r²SCAN gives UPdSb in P6$_{3}$/mmc, hexagonal a magnitude of the spin contribution to the uranium magnetic moment in the presence of SOC of 2.59 μ_B and a spin contribution to the total magnetic moment with SOC of 2.91 μB per formula unit.
r2SCAN+rVV10 gives Fr2FeSe2 in Ibam a magnitude of the spin contribution to the iron magnetic moment in the presence of SOC of 3.37 μ_B and a spin contribution to the total magnetic moment with SOC of 3.99 μB per formula unit.
r2SCAN+rVV10 predicts that CsPuGeSe$_{4}$ in P-1, triclinic has a magnitude of the spin contribution to the plutonium magnetic moment in the presence of SOC of 4.68 μ_B and a spin contribution to the total magnetic moment with SOC of 4.85 μB per formula unit.
r²SCAN gives ScCoSn$_{2}$ in Cmcm, orthorhombic a magnitude of the spin contribution to the cobalt magnetic moment in the presence of SOC of 0.41 μ_B and a spin contribution to the total magnetic moment with SOC of 0.32 μB per formula unit.
r²SCAN gives Ta$_{3}$FeN in Cmcm, orthorhombic a magnitude of the spin contribution to the iron magnetic moment in the presence of SOC of 1.74 μ_B.
r²SCAN gives Rb$_{3}$K$_{2}$TeO$_{6}$ in C2/m, monoclinic a magnitude of the spin contribution to the oxygen magnetic moment in the presence of SOC of 0.15 μ_B and a spin contribution to the total magnetic moment with SOC of 1.00 μB per formula unit.
r2SCAN+U+rVV10 predicts that CoWTeO$_{6}$ in P2$_{1}$2$_{1}$2, orthorhombic has a magnitude of the spin contribution to the cobalt magnetic moment in the presence of SOC of 2.62 μ_B.
r²SCAN predicts that Ni$_{2}$RhSn in C2/m, monoclinic has a magnitude of the spin contribution to the rhodium magnetic moment in the presence of SOC of 0.28 μ_B and a spin contribution to the total magnetic moment with SOC of 0.90 μB per formula unit.